First-principles data

| Crystal | Space group | System | Functional | Remark | Result |
|---|---|---|---|---|---|
| a single Au adatom on Ag(111) under 3% of biaxial compression | - | - | transition-state theory on PBEsol with r2SCAN+rVV10's prefactor | not checked against measurements; only a scale, as the barrier is under 3 kT | adatom hop rate per path along the easy diffusion direction at 25 °C 9.6e+10 s⁻¹; adatom hop rate per path along the easy diffusion direction at 100 °C 1.6e+11 s⁻¹; adatom hop rate per path along the easy diffusion direction at 250 °C 2.7e+11 s⁻¹; adatom hop rate per path along the easy diffusion direction at 400 °C 3.7e+11 s⁻¹ |
| AlTa₂C | P6₃/mmc | V_Al–F complex, F coordination: 2 Al + 2 Ta | r2SCAN | rough, from a coarse k-mesh | trace of the relaxation volume tensor 0.7 Å3 |
| alpha-Al2O3 | R-3c | Ge on Al's site next to Hf on Al's site, charge -2, atom: Al with 3 O at 1.79 Å, 2.5 Å from the defect | PBEsol ΔSCF on r2SCAN geometries | such values missed their lab check, which had only other elements; less sure, as charge may have moved towards the hole | Al 2p core-level shift relative to the perfect crystal -1.28 eV |
| wurtzite AlN | P63mc | B on Al's site next to Hf on Al's site, charge +1, C1 symmetry, local vibrational mode: the 2nd highest of 2, mostly of atoms other than the defect's B, in a phonon gap | RPBE at r2SCAN's lattice | its lab check passed, but had no case like this | ν_harm 589 cm-1 |
| the aqueous reaction H2O2 + SiF2(OH)(CH2SiH3) → H2O + SiF2(OH)(OCH2SiH3) | - | undissociated molecules at 1 mol/L in pure water, no explicit solvent | ωB97M-V/SMD//B3LYP-D4 | checked against only a few measurements | reaction free energy at 25 °C -296.0 kJ mol⁻¹; ΔE_rxn (electronic) -311.8 kJ mol⁻¹ |
| non-crystalline Ta₂O₅ with 4.7 surface OH per nm² | - | reaction O-H* + Zr(NEtMe)4 → O-Zr(NEtMe)3* + HNEtMe (first ligand exchange), 1.27 nm² slab cell | r2SCAN+rVV10 | not checked against measurements; one patch of a glass that a learned potential made | reaction energy with both reactants and products at infinite separation -1.73 eV; reaction energy at the most stable site found, from separated reactants to separated products -2.36 eV; E_rxn with the gaseous product still adsorbed, relative to the separated reactants -2.85 eV; ΔE_des of the gaseous product 1.12 eV |
| antipolar orthorhombic (Pbca) HfO₂ co-doped with 3.12 cat.% Ca and 6.25 cat.% Nb | - | fully relaxed, single Hf₂₉Nb₂CaO₆₄ SQS | HSE06 on r2SCAN+rVV10 geometries | not checked against measurements | shift of the highest occupied level from its position in the polar Pca2_1 phase, using anion alignment -0.07 eV; lowest unoccupied level relative to that of the polar Pca21 phase, aligned at the anions 0.01 eV |
| H-Ge(100) surface (2×1, 1 H on each dimer atom) | - | etch step (*Ge)2(*GeH)Ge• + HCl(g) → (*Ge)2(*GeH)GeCl + H(g) (the dangling bond taking Cl from HCl), periodic slab with a lateral area of 1.28 nm² | transition-state theory on HSE06-D3(BJ)//r2SCAN+rVV10 | this method missed its lab check on barriers; semilocal DFT tends to lower or remove radicals' barriers | log₁₀[r(1 Torr, 25 °C)/s⁻¹] for reaction from the gas phase (r per free site) -8.9; log₁₀[r(1 Torr, 250 °C)/s⁻¹] for reaction from the gas phase (r per free site) -3.2; log₁₀[r(1 Torr, 600 °C)/s⁻¹] for reaction from the gas phase (r per free site) 0.0; common logarithm of the rate coefficient in s⁻¹ for crossing the barrier from the adsorbed state at 25 °C -4.2; common logarithm of the rate coefficient in s⁻¹ for crossing the barrier from the adsorbed state at 250 °C 3.3; common logarithm of the rate coefficient in s⁻¹ for crossing the barrier from the adsorbed state at 600 °C 7.3 |
| gas-phase oxygen transfer Cu(acac) + N2O → CuO(acac) + N2 | - | acac: acetylacetonate | PBE0-D3(BJ)//ωB97X-D3(BJ) | the same calculation in ωB97M-V missed its lab check on activation energies; a far lower saddle may exist | enthalpy of the activated complex at 298 K relative to the separated-reactant asymptote (triplet route, elementary step 1 of 2) 101.3 kJ mol⁻¹ |
| Sn-on-Ga substitutional defect near the amorphous Al₂O₃/amorphous InGa₃Zn₂O₈ heterointerface | - | 0.7 Å from interface 1 in a-InGa₃Zn₂O₈, coordinated by 4 O | HSE06 | one site in one model; the glass itself may hold the carrier; includes a wider rearrangement of the stack; not converged with the cell's size; this method missed its lab check; includes rebonding | mass-weighted displacement ΔQ between charge states +1 and -1 25.1 amu^½ Å |
| Pd at the Σ19 (116)[1-10] symmetric tilt grain boundary in bcc Mo | - | substituting on the most compressed Mo site, one solute atom per 0.61 nm² | r2SCAN | this method missed its lab check | energy of the segregated solute minus that of the solute on a substitutional site in bulk Mo -1.16 eV |
| 4-atom Nb cluster on CH₃-covered Si(111) with full coverage of one CH₃ on each top-layer Si atom | - | - | r2SCAN+rVV10 | this method missed its lab check; reactions weren't searched for, so a lower one may exist | energy of the surface-bond-breaking configuration relative to the lowest-energy intact configuration -5.70 eV |